{"compound": "Sr3Si2As4", "space_group": "C2/c", "method": "r²SCAN+rVV10", "cutoff MFP giving half of the total lattice thermal conductivity at room temperature by the BTE with the r2SCAN meta-GGA [nm]": 33.1, "average LTC at room temperature excluding isotope scattering, from r2SCAN Boltzmann transport calculations [W/(m·K)]": 3.66, "τ_4ph⁻¹/τ_tot⁻¹ for heat-carrying modes (r2SCAN-BTE, T = 300 K) [%]": 8, "maximum directional lattice thermal conductivity at room temperature from the Boltzmann transport equation with r2SCAN [W/(m·K)]": 4.39, "κ_lat of a polycrystal with 50 nm grains normalised to the single-crystal value (vdW-corrected r2SCAN, T = 300 K) [%]": 59}